Compound & Symmetry & System & Functional & Remark & top zone-centre optical mode [cm⁻¹] \\
\hline
Sr₂AuZn & Amm2, no. 38 & - & GGA-PBEsol & without LO-TO splitting & 147 \\
YZn₂Ge & P4/mmm, no. 123 & +1.6% biaxial strain in the (001) plane & GGA-PBEsol & without LO-TO splitting & 212 \\
KSnH & Ama2, no. 40 & -3% biaxial strain in the (001) plane, other dimensions held & PET-OMAD-S (machine-learned potential) & without LO-TO splitting & 1462 \\
Pb₆Bi₃IBr₂ & C2/m, no. 12 & - & SevenNet-l3i5 (machine-learned potential) & without LO-TO splitting & 76 \\
Ca3SbIBr2 & P4/mmm & - & SevenNet-0 (machine-learned potential) & without LO-TO splitting & 198 \\
MgCuZnCdSe₄ & I4̄, no. 82 & at 6 GPa & GGA-PBEsol & without LO-TO splitting & 322 \\
Mg₅ZnO₆ & P3̄m1, no. 164 & +2.25% biaxial strain in the (0001) plane & GGA-PBEsol & without LO-TO splitting & 647 \\
HfCu4Zn & F-43m & - & MACE-MPA-0 (machine-learned potential) & without LO-TO splitting & 314 \\
Ti₂TaAl₃ & Cmmm, no. 65 & - & HSE06 & without LO-TO splitting & 326 \\
BaCu₂P₄ & I4/mmm, no. 139 & - & MACE-MPA-0 (machine-learned potential) & without LO-TO splitting & 313 \\
TaMo₄ & R3̄m, no. 166 & - & MACE-MPA-0 (machine-learned potential) & without LO-TO splitting & 234 \\
FeGa₂Si & P6₃/mmc, no. 194 & -1.2% biaxial strain in the (0001) plane & r²SCAN & without LO-TO splitting & 407 \\